[HISS] TaPd6Cu5 intermetallic, (010) slab, t_film ≈ 12 Å, surface ∥ parent {110}_tet: calculated bandgap = 0.00 eV